A neutral Nb-on-Hf antisite (site 1 of 2) in Hf3Ta2NbC6 (space group P-1) (24-atom cell, from the pure elements) was studied in r²SCAN+D3(BJ)-ATM (remark: doubtful: it includes the strain energy of another functional's geometry), where its formation enthalpy equals 1.08 eV.
A (010) slab of Pd3Au4 (space group Immm) (thickness t = 3.9 Å) was studied in optB88-vdW, where its electronic density of states near the Fermi level (within about 0.2 eV) equals 0.795 states/eV per atom.
Within DFT (PBEsol), Sc2Ni6Si (space group C2/m) is found to have a lowest zone-centre optic mode frequency (negative when imaginary) of 93.16 1/cm.
Within r2SCAN meta-GGA, a Sn substitutional on Ti (SnTi) in Sc2TiInO (space group P4/mmm) (sublattice concentration 1/6) is found to have a spin polarization around the Fermi energy of 30.70 % and a total spin moment per cell of 9.896 μ_B.
Within HSE06 hybrid DFT, a Cu substitutional on Ni (CuNi) (site 1 of 3) in TaNi7 (space group P-6m2) (sublattice concentration 1/21) (remark: doubtful: it includes the strain energy of another functional's geometry) is found to have a ΔE_sub of -0.42 eV.
V8Ir (space group I4/mmm) was studied in r2SCAN meta-GGA, where its atomic volume equals 13.2 Å^3/atom.
Within HSE06 hybrid DFT, a (100) slab of LuAu3 (space group Pmmn) (thickness t = 9.8 Å) is found to have a computed VBM–CBM gap of 0.00 eV.
PtNiAgAl3 (space group P3m1) was studied in DFT (PBEsol), where its VRH shear modulus G equals 45.61 GPa, its Hill-averaged Young's modulus equals 123.6 GPa, its stiffness matrix element C11 equals 176.9 GPa, its stiffness matrix element C12 equals 121.2 GPa, its stiffness matrix element C13 equals 106.5 GPa and its stiffness matrix element C33 equals 266.7 GPa.
The (010) surface of Pd5NiGeSi2 (space group Amm2) (16.9 Å film) was studied in HSE06 hybrid DFT, where its computed VBM–CBM gap equals 0.00 eV.
A (110) slab of Ni3Fe (space group P4/mmm) (thickness t = 7.0 Å) was studied in BEEF-vdW, where its work function φ equals 4.89 eV.
Within DFT (PBEsol), Sc2Hf3Co2 (space group P-1) is found to have a computed VBM–CBM gap of 0.00 eV.
Within DFT (PBEsol), Zn substituting for Al in Ti3Cu4Al (space group Pmm2) (1 in 4) is found to have a ΔE_sub of 0.74 eV.
Within DFT (PBEsol), CuIrS2 (space group C2/m) (remark: doubtful: the gap is so narrow that the bands may be inverted) is found to have a hole effective mass mh* harmonically averaged over directions of 0.905 m0.
Within HSE06 hybrid DFT, a (11-20) slab of CaCuSb (space group P6_3/mmc) (thickness t = 4.4 Å) is found to have an ionisation energy of 4.46 eV.
A Na substitutional on Zr (NaZr) in Be17Zr2 (space group R-3m) (sublattice concentration 1/4) was studied in PET-MAD-S 1.6 (machine-learned potential), where its ΔE_sub equals 3.80 eV.
Within r2SCAN meta-GGA, a neutral Pd vacancy defect (VPd) (11-fold site) in ordered Sr0.5Ca0.5Pd2In (space group P-6m2) (32-atom supercell, elemental reference states) is found to have a formation enthalpy of 1.15 eV.
Within r²SCAN+D3(BJ), a 2D form of 2H-MoSSe (3 ML) is found to have a ⟨dNN⟩ of 2.446 angstrom, a thickness between the outermost atoms of 15.92 angstrom and an average spacing between adjacent layers of 6.354 angstrom.
Within LMBJ, YCuF6 (space group R-3) is found to have a max. atomic spin moment ms of 1.411 μ_B.
A neutral Y-on-Al antisite in YCu3Al2 (space group Cmcm) (24-atom cell) was studied in r2SCAN meta-GGA, where its electronic density of states near the Fermi level (within about 0.4 eV) equals 0.420 states/eV per atom.
Within r2SCAN meta-GGA, MgCrF6 (space group P312) is found to have a magnetic moment of 0.25 μB per atom.
Within r2SCAN meta-GGA, a (100) film of AgZn2GaS4 (about 11 Å thick ({110} on the underlying tetragonal axes), with Se for the outermost S) is found to have an ionisation energy of 5.99 eV.
A (0001) slab of NbMo3 (space group R-3m) (thickness t = 3.7 Å) was studied in DFT (PBEsol), where its electronic density of states near the Fermi level (within about 0.2 eV) equals 0.976 states/eV per atom.
Within r2SCAN meta-GGA, La2Pt3SnSi4 (space group C222) is found to have an electronic density of states near the Fermi level (within about 0.4 eV) of 0.283 states/eV per atom.
Within r2SCAN meta-GGA, a (110) slab of Ti2NbSn (space group Ama2) (thickness t = 10.7 Å) is found to have a specific surface energy of 1.79 J m-2.